DFT results

We ran r2SCAN on K2BiRuO6 (space group Fm-3m) (remark: doubtful) and found that its mass per unit volume is 5.493 g/cm^3, its lattice constant a is 8.366 Å and its mean bond length between the Bi site and its 6 nearest neighbours is 2.296 Å.
We ran r2SCAN on ordered AgMg0.5Hg0.5F3 (space group R-3, rhombohedral) and found that its mass per unit volume is 6.740 g/cm^3, its mean distance to the closest neighbouring atom is 2.086 Å, its lattice constant a is 5.922 Å and its mean bond length between the Ag site and its 6 nearest neighbours is 2.568 Å.
We ran HSE06 on BaAsO3 (space group Fm-3m) and found that its mass per unit volume is 6.683 g/cm^3, its mean distance to the closest neighbouring atom is 2.095 Å, its lattice constant a is 8.027 Å and its mean bond length between the As site and its 6 nearest neighbours is 2.007 Å.
We ran r2SCAN on SnC5Si2 (space group I-4, tetragonal) and found that its mass per unit volume is 4.753 g/cm^3, its mean distance to the closest neighbouring atom is 1.767 Å, its lattice constant a is 4.348 Å, its unit-cell edge length c is 8.681 Å and its mean bond length between the C site and its 4 nearest neighbours is 1.845 Å.
We ran r2SCAN on Cu2Ni4Sn3Sb3 (space group R32) and found that its mass per unit volume is 8.556 g/cm^3, its mean distance to the closest neighbouring atom is 2.542 Å, its lattice constant a is 6.914 Å, its unit-cell edge length c is 15.23 Å, its mean bond length at the Ni site for 8-fold coordination is 2.604 Å and its mean bond length at the Cu site for 8-fold coordination is 2.618 Å.
When InGa3Al2N6 (space group Pmm2) is calculated with r2SCAN, the mass per unit volume is 5.470 g/cm^3, the mean distance to the closest neighbouring atom is 1.928 Å, the lattice constant a is 3.201 Å, the b lattice parameter is 9.688 Å, the unit-cell edge length c is 4.522 Å and the mean bond length between the N site and its 4 nearest neighbours is 1.969 Å.
When aluminum antimonide (AlSb) (space group F-43m, cubic) (under biaxial strain of +1.5% in the (110) plane) is calculated with r2SCAN, the mass per unit volume is 4.102 g/cm^3, the mean distance to the closest neighbouring atom is 2.685 Å, the minimum first-shell coordination distance d_min of Sb is 2.685 Å, the longest Sb–neighbour distance in the first coordination sphere is 2.704 Å and the strain along the (110) plane normal is -0.835 %. Experiment gives unstrained AlSb (F-43m) a density of 4.26 g/cm³ (300 K).
We ran r2SCAN on MgTaAu2 (space group I4/mmm) and found that its mass per unit volume is 14.18 g/cm^3, its mean distance to the closest neighbouring atom is 2.835 Å, its lattice constant a is 4.631 Å, its unit-cell edge length c is 6.543 Å and its mean bond length between the Au site and its 12 nearest neighbours is 2.981 Å.